DFT-HSE06 run on MgO (space group Fm3̄m), Sc_{Mg}-Ga_{Mg} complex, charge -1, spin 1/2, about C2v symmetry, nucleus: Sc with 6 O at 2.15 to 2.32 Å, part of the defect and with the most spin (remark: transition-metal guests' couplings missed their lab check; the orbital term is left out, and may be large) finished: principal ⁴⁵Sc hyperfine value (smallest in size) = -56.8 MHz, principal ⁴⁵Sc hyperfine value (middle in size) = -61.5 MHz, principal ⁴⁵Sc hyperfine value (largest in size) = -166 MHz, core-polarization part of the isotropic ⁴⁵Sc hyperfine coupling = -127 MHz